Computed values

At the ωB97M-V//ωB97X-D3(BJ) level, gaseous Cu(nacnac)(PF3) (name: (N,N'-dimethyl-2,4-pentanediiminato)(trifluorophosphine)copper) shows a proportion of N 2p character in the vertically ionised molecular orbital of 46 %, a proportion of C 2p character in the vertically ionised molecular orbital of 44 %, a proportion of H 1s character in the vertically ionised molecular orbital of 6 % and an rms radius of the hole orbital for vertical ionization of 2.0 Å.
According to ωB97M-V//ωB97X-D3(BJ), gaseous Cu(nacnac)(NCMe) (name: (acetonitrile)(N,N'-dimethyl-2,4-pentanediiminato)copper) has a proportion of N 2p character in the vertically ionised molecular orbital of 47 %, a proportion of C 2p character in the vertically ionised molecular orbital of 43 %, a proportion of H 1s character in the vertically ionised molecular orbital of 5 % and an rms radius of the hole orbital for vertical ionization of 2.0 Å.